DFT results

formula & space group & case & theory & remark & theoretical strength σ$_{th}$ under biaxial loading (first maximum of true stress vs. strain) [GPa] & biaxial engineering strain ε$_{peak}$ corresponding to the peak stress [%] \\
\hline
tetragonal TiAl (titanium monoaluminide) & P4/mmm, tetragonal & L1_0 structure, equibiaxial tension in the (100) plane, stress-free along the normal & RPBE & not checked against measurements & 8.56 & 9.6 \\